Computed values

r²SCAN+rVV10 run on amorphous WO3 with 4.1 OH/nm² (model of the native oxide on W), reaction [C4H12NSi]H* + Ru(EtCp)2 → [C4H12NSi]Ru(EtCp)* + EtCpH (Ru(EtCp)2 = bis(ethylcyclopentadienyl)ruthenium) at a full inhibitor layer of bis(dimethylamino)dimethylsilane (bound by SiMe2(NMe2)2 + 2 H* → SiC4H13N* + C2H7N; 2.0 per nm²), less one molecule per cell,, 1.46 nm² cell (remark: not checked against measurements; a structure isn't fully relaxed; one patch of a glass that a learned potential made) finished: overall reaction energy, separated reactants to separated products = 2.09 eV
rev-vdW-DF2 run on the reaction CH3NCH* + O* → CH3NC* + OH* on Ru(0001) (remark: not checked against measurements) finished: energy of reaction with all species adsorbed separately = 0.79 eV
rev-vdW-DF2 run on reaction H2O* + O* → 2 OH* on Al-terminated RuAl(100) precovered with 20.5 O per nm², 1.07 nm² cell (remark: not checked against measurements; the surface itself rearranges; an adsorbed state may be short-lived; the layer rearranges into a higher form than its reference, and a lower one may exist; the layer has a lower arrangement that the search missed; may include a further rebuilding of the surface) finished: energy of reaction with all species adsorbed separately = -2.55 eV
r²SCAN+rVV10//rev-vdW-DF2 run on BH2OH* → BH2* + OH* on Mo(111) (remark: not checked against measurements) finished: energy of reaction with all species adsorbed separately = -0.54 eV